Simulation summary

## (11-20) GeSi3C3Sn surface (R3m, No. 160), thickness t = 6.7 Å
r2SCAN results
remark: doubtful: it includes the strain energy of another functional's geometry
surface energy per unit area: 1.09 J m⁻²